First-principles data

1. trigonal Cd₂SrN₂ [P-3m1, no. 164]: SevenNet-0 (machine-learned potential) V/N 16.9 Å³ per atom